Task: estimate the r2SCAN+rVV10 result for strontium bismuth chloride (Sr2BiCl) (R-3m, No. 166).
Answer: shear modulus G 14 GPa and Young's modulus of elasticity 35 GPa

Q: What does HSE06 give for In2AgSe3I (Cm, No. 8)?
A: The calculated band gap is 1.36 eV.

Q: What does r2SCAN give for magnesium niobium nitride (Mg2NbN3) (Cmc21, No. 36)?
A: The cell volume per atom is 13.2 Å³/atom.

Q: What does r2SCAN give for Mg2PN3 (Cmc21, No. 36)?
A: The formation energy from the elements is -1.12 eV atom⁻¹.